First-principles data

| formula | space group | functional | bulk modulus [GPa] |
|---|---|---|---|
| Ba2SrInN | P4/mmm | MACE-MPA-0 (machine-learned potential) | 31 |